* Cd4HgSe5 [I-4m2], +3% (100) biaxial strain: Stillinger-Weber (force field) energy difference ΔE with respect to the unstrained lattice 15.65 meV per atom, average in-plane stress (tensile positive) 2.930 GPa
* Na3NbO8 [I-42m], +2% biaxial strain in the (001) plane, other dimensions held: PET-OMAD-S (machine-learned potential) energy difference ΔE with respect to the unstrained lattice 4.052 meV per atom, average in-plane stress (tensile positive) 2.459 GPa